Simulation summary

Nb2SiSe2 (P63/mmc) was studied in r2SCAN, where its incompressibility equals 43 GPa.
Within r2SCAN, V6CrIr (I4/mmm) is found to have an incompressibility of 198 GPa.
Pd2AgAs6 (Pca21) was studied in r2SCAN, where its incompressibility equals 103 GPa.
HfZr4N4 (I4/m) was studied in r2SCAN, where its incompressibility equals 223 GPa.
Within r2SCAN, Fe2Ni3Al (P4/mmm) is found to have an incompressibility of 185 GPa.
Within r2SCAN, Al4Mo2O9 (P-3c1) is found to have an incompressibility of 240 GPa.
Within r2SCAN+U, TlAl7Cr7GeSb8O48 (C2) is found to have an incompressibility of 228 GPa.
Cs3BiO3 (P213) was studied in r2SCAN, where its incompressibility equals 17 GPa.